Simulation summary

near-interface V_O plus H for Al2O3 on As-terminated GaAs(001), 1.8 Å from the upper As-terminated (001) face of GaAs, interface 1, into amorphous Al2O3 by r²SCAN (remark: one site in one model; one charge is only metastable; its depth differs with its charge; the same calculation in HSE06 missed its lab check) → 0/-1 trap level above the GaAs valence band edge -0.54 eV